Calculated properties

[DFT (r2SCAN)] amorphous InGaO_x (In/Ga = 1/5), Ga atom (bonded to 6 O; 3.61 Å from the defect) at an O vacancy (charge +2; the missing O was bonded to 1 In and 3 Ga; nearest metals In at 2.0 Å, Ga at 2.2 Å, Ga at 2.4 Å, Ga at 2.8 Å and Ga at 3.3 Å) (remark: not checked against measurements; a learned potential made the glass; includes a lasting rearrangement of the glass; without the cell's charged background, about 0.2 eV higher per unit of positive charge; with the core hole its sign may differ): initial-state Ga 1s binding energy relative to the average for gallium in the defect-free film = -0.36 eV, Ga 1s binding energy shift in the initial-state approximation, relative to the same atom without the defect = 0.03 eV
[r2SCAN+rVV10//rev-vdW-DF2] the reaction CH3F* → CH3* + F* on Mo(321) (remark: the same calculation in rev-vdW-DF2 missed its lab check): reaction barrier measured from the adsorbed reactant = 0.39 eV, transition-state energy referenced to the vapor-phase reactant = -0.24 eV
[transition-state theory on HSE06-D3(BJ)//r2SCAN+rVV10] non-crystalline SiO2 with 4.1 surface OH groups per square nanometer, bis(cyclopentadienyl)cobalt adsorbed on a full inhibitor layer of acetic acid (bound by AcOH + OH* → C2H3O2* + H2O; 3.4 per nm²), 1.45 nm² of surface per supercell (remark: not checked against measurements; one patch of a glass that a learned potential made; the slab has a lower form; with estimated vibrations): Arrhenius E_a for molecular desorption at 250 °C = 0.53 eV, log10 of the molecular desorption rate constant in s⁻¹ at 150 °C = 9.9, log10 of the molecular desorption rate constant in s⁻¹ at 250 °C = 11.1, log10 of the molecular desorption rate constant in s⁻¹ at 350 °C = 11.9
[hybrid DFT (HSE06)] GaN (wurtzite), Zn content 25% and Zr content 25% of cation sites, zero stress, one Ga24Zn12Zr12N48 special quasirandom structure (SQS), single-domain (remark: not checked against measurements): piezoelectric stress constant e33 = 2.63 C/m2, piezoelectric stress constant e31 = -0.52 C/m2, piezoelectric stress constant e15 = -0.24 C/m2, e31,f = -2.01 C/m2
[r2SCAN+rVV10] intralayer interstitial C in free-standing monolayer WS2 (2H phase) (remark: the same atoms are lower as another defect; such values missed their lab check): transition level ε(2+/0) measured from the VBM = 0.02 eV, transition level ε(2+/0) measured down from the CBM = 1.96 eV, charge-state transition energy E(+2/0) on the absolute vacuum scale = -5.94 eV
[r2SCAN-D4/SMD//B3LYP-D4] aqueous cleavage of the Si-O bond of Si(OPO(OH)2)(OSiH3)2-OSiH3 (a cluster model of SiO2) by acid hydrolysis with H3O⁺, with 3 extra explicit water molecules and 1 M etchant, via an associative route (remark: this method missed its lab check; probably too high, as the hydronium must stay beside the bond): Δ‡G at 25 °C (greatest increase from the reactants or any preceding local minimum) = 62.4 kJ mol⁻¹, log10 of the per-bond transition state theory rate in s⁻¹ at 25 °C in 1 M etchant = 1.9
[DFT (PBEsol)] single W vacancy at the bcc-W(310) surface, bulk-terminated surface (remark: the same calculation in r2SCAN missed its lab check on pure metals' adatoms): migration barrier along [001] = 2.09 eV, diffusion activation energy (formation + migration) along [001] = 2.38 eV, migration energy E_m for motion across [001] = 2.75 eV, activation energy for diffusion perpendicular to [001] (sum of formation and migration energies) = 3.04 eV
[DFT (r2SCAN)] amorphous In-Ga-Zn oxide (In:Ga:Zn = 5:1:3), O atom (bonded to 2 In and 2 Zn; 3.59 Å from the defect) at interstitial H (charge +1; as a hydroxyl; nearest metals Zn at 2.2 Å, Ga at 2.5 Å, In at 2.7 Å, In at 2.7 Å and In at 2.7 Å) (remark: such values missed their lab check; a learned potential made the glass; the structure isn't a minimum in HSE06): ¹⁷O QCC (C_Q) = -1.87 MHz, EFG asymmetry parameter η = 0.77
[RPBE at r2SCAN's lattice] cubic diindium trioxide, nitrogen dopant on an oxygen site neighboring a vacant indium site (N_O–Va_In), charge +2, C1 symmetry, local vibrational mode: the 2nd highest of 3 found about its light atoms, an asymmetric O-N-O stretch (remark: its lab check passed, but had no case like this; the defect has a further local mode, which wasn't calculated): harmonic frequency ω = 1159 cm⁻¹
[HSE06 on r2SCAN geometries] low-density amorphous InGaZnO4 (5.24 g/cm³), O atom (bonded to 1 In, 1 Ga and 1 Zn; 2.50 Å from the defect) at interstitial H (charge +1; as a hydroxyl; nearest metals Ga at 2.4 Å, Zn at 2.5 Å, In at 2.9 Å, Zn at 2.9 Å and Zn at 3.0 Å) (remark: such values missed their lab check; a learned potential made the glass; includes a lasting rearrangement of the glass): ¹⁷O QCC (C_Q) = 5.03 MHz
[ωB97M-V/C-PCM//B3LYP-D4] Si-Si bond cleavage in Si(SiH3)2(OH)-SiH3 (a cluster model of silicon) by F⁻ in aqueous solution, with 4 extra explicit water molecules and 1 M etchant, via an associative route (remark: this method missed its lab check; the change with temperature is unreliable): log10 of the per-bond transition state theory rate in s⁻¹ at 80 °C in 1 M etchant = 2.7
[ωB97M-V//ωB97X-D3(BJ)] gas-phase dissociation InCl2(NMe2)⁻ → InCl(NMe2)⁻ + Cl (remark: not checked against measurements): energy change on dissociation at 0 K = 3.02 eV
[r2SCAN-D4//ωB97X-D3(BJ)] gas-phase ion-pair dissociation e⁻ + HNiPr2 → NiPr2⁺ (rearranged) + H⁻ + e⁻, parent molecule: diisopropylamine (remark: not checked against measurements): thermochemical threshold at 0 K = 8.31 eV
[HSE06 ΔSCF] (110)Si/SiO2 structure, O atom (bonded to 2 Si at 1.64 to 1.67 Å with an angle of 120°; 1.5 Å from the defect's centre; 0.2 Å into the Si from the interface) at a Si vacancy (charge -1; spin moment 1 μB; 1.0 Å into the Si from the interface) in a stack (remark: atoms' shifts narrowly missed their lab check; one small model of the interface; the mean of any spin-split line): ΔE_B(O 1s) relative to the same atom in the defect-free system = -0.33 eV
[CCSD(T)//ωB97X-D3(BJ)] reaction AlCl(PH3)(g) + e⁻ → AlCl(g) + PH3⁺(g) + 2e⁻ (remark: not checked against measurements): thermochemical threshold at 0 K = 9.88 eV
[HSE06 on r2SCAN geometries] amorphous InGaO_x (In/Ga = 1/2), Ga atom (neighbours O at 1.83, 1.93, 1.93 and 2.21 Å; H at 1.61 Å; nearest metal Ga at 3.03 Å; 1.61 Å from the defect) at an O vacancy holding one H (charge 0; as H on metal; the missing O was bonded to 1 In and 3 Ga; nearest metals Ga at 2.1 Å, In at 2.1 Å, Ga at 2.3 Å, Ga at 2.4 Å and Ga at 3.3 Å) (remark: not checked against measurements; a learned potential made the glass; this method's Ga and In couplings were 30 to 70% too small in two measured radicals; the isotropic part lacks core polarization; this form is never the stable one in HSE06): isotropic ⁶⁹Ga hyperfine interaction A_iso = 734 MHz, ⁶⁹Ga hyperfine tensor principal component with the smallest absolute value = 709 MHz, ⁶⁹Ga HFC tensor principal value of intermediate magnitude = 709 MHz, ⁶⁹Ga hyperfine principal value (largest in magnitude) = 785 MHz